DFT results

| Crystal | Symmetry | Theory | Result |
|---|---|---|---|
| MgPd6Bi | P4/mmm | r2SCAN meta-GGA | temperature coefficient of resistance (TCR) at 300 K 0.35 % per K; 77 K resistivity 3.8 μΩ·cm; 300 K resistivity of a 8 nm line along the most conductive of the three axes 36 μΩ·cm; current-weighted carrier mean free path ℓ (300 K) 12 nm; transport relaxation time τ_tr (Drude model, 300 K) 16 fs; electronic thermal conductivity from the Wiedemann–Franz law at 300 K 39 W m⁻¹ K⁻¹ |
| RbPb2Br5 | I4/mcm | r2SCAN+rVV10 | upper limit of the phonon spectrum 155 1/cm; highest long-wavelength LO phonon frequency ω_LO 153 1/cm; mean phonon frequency 79 1/cm; Debye temperature from the mean phonon frequency 152 K; largest phonon band gap 0 1/cm; ZPE 14.7 meV per atom |